Task: estimate the r2SCAN + transition-state theory with a kT/h prefactor result for O vacancy near the amorphous Al2O3/amorphous InGa3Zn2O8 interface (0.3 Å into the amorphous InGa3Zn2O8 from interface 1, total charge +2, reaction: H in the O vacancy + H on a nearby anion → the vacancy + H2) (remark: one path at one site in one model; not checked against measurements).
Answer: order of magnitude, log10(k/s⁻¹), of the forward rate with zero-point vibrational energy correction at 125 °C -9.3, order of magnitude, log10(k/s⁻¹), of the forward rate with zero-point vibrational energy correction at 400 °C 0.0, log10 of the ZPE-corrected reverse rate constant in s⁻¹ at 125 °C 5.5 and log10 of the ZPE-corrected reverse rate constant in s⁻¹ at 400 °C 8.8